Calculated properties

Formula, Space group, System, Method, Remark, Result
one Re atom on free-standing pristine monolayer 1T-PtSe2, -, -, rev-vdW-DF2 on r2SCAN+rVV10 geometries, the same calculation in r2SCAN+rVV10 missed its lab check; may not be converged; a second code binds it more weakly, "energy at the top of the pass-through barrier, relative to the atom far from the sheet -3.64 eV"
wurtzite Al₀.₇₅Sc₀.₂₅N(0001) capacitor with short-circuited Cu(111) electrodes, -, "8 cation layers thick, ordered alloy with minority cations in zigzag chains, fcc Cu strained to match the film, abrupt interfaces, single domain", RPBE on r2SCAN+rVV10 geometries, the same calculation in HSE06 missed its lab check, conduction-band offset from the electrode Fermi level (P away from the interface) 1.90 eV; n-type SBH (polarization into the interface) 1.97 eV; hole Schottky barrier height with polarization pointing away from the interface 1.82 eV; hole Schottky barrier height with polarization pointing toward the interface 1.75 eV
Cl adatom on Mo(110) precovered with 23.2 B atoms per nm², -, simulation cell of 1.12 nm² in the surface plane, optB88-vdW//rev-vdW-DF2, the same calculation in rev-vdW-DF2 missed its lab check on clean surfaces, ΔE_ads (negative for stable adsorption) -3.26 eV; change in adsorption energy relative to the clean surface (positive = weaker binding) 1.11 eV
orthorhombic Sc₃P₂, Pnma, "r2SCAN-relaxed structure, b < a < c", GGA-PBEsol, -, "specific Sharvin conductance, (111) plane 0.315 ×10¹⁵ S/m²"
(111)Si/SiO₂ structure, -, Si atom (bonded to 1 O at 1.67 Å and 3 Si at 2.32 to 2.38 Å; 5.4 Å from the defect's centre; 0.8 Å into the Si from the interface) at interstitial H (charge +1; 1.2 Å into the amorphous SiO2 from the interface) in a stack, r2SCAN ΔSCF on HSE06 geometries, atoms' shifts narrowly missed their lab check; one small model of the interface; a lower structure may be missing; the frozen core made Si's shifts 12% too large in test molecules, Si 2p core-level shift relative to the same atom in the defect-free structure 0.37 eV
Si, Fd-3m, "interstitial Ti at the 30° Shockley partial, Burgers vector 1/6⟨112⟩, line along ⟨110⟩, glide plane (111), core structure: glide set, with its core atoms paired along the line, one defect per 15.4 Å of line", r²SCAN, this method missed its lab check, "segregation energy to the dislocation with EF at VBM + 0.14 eV, sign chosen so that positive means attraction 0.12 eV; segregation energy to the dislocation with EF at VBM + 0.73 eV, sign chosen so that positive means attraction 0.20 eV"
the aqueous cleavage of the Si-O bond of Si(OH)2F-OH by HF2⁻, -, "3 further explicit waters, etchant at 1 mol/L, associative path", ωB97M-V/C-PCM//B3LYP-D4, this method missed its lab check, Gibbs energy ΔG of the post-reactive complex relative to the reactants at infinite separation (25 °C) -18.1 kJ mol⁻¹
monoclinic InGaZnO₄, P2/m, "Hᵢ–V_O, cation-ordered model, O sublattice site surrounded by 3 In + 1 Zn at 2.12 Å on average, spin moment 1 μB at charge +2 and 0 μB at charge +1, higher-energy local minimum at charge +1", HSE, one charge is never the lowest (negative U); the pair isn't bound at some charges, total mass-weighted distortion ΔQ (+2/+1) 6.89 amu^½ Å; ΔR_max between charge states +2 and +1 0.76 Å